Calculated properties

r2SCAN run on polar o-HfO2 with 6.25% of the cations replaced by Y, placed by filling adjacent cation planes normal to its b axis in turn, and 1.56% of the O sites vacant for compensation, no applied stress or strain, modeled with a Hf30Y2O63 cell finished: lattice constant a = 5.263 Å, lattice constant b = 5.046 Å, lattice constant c = 5.085 Å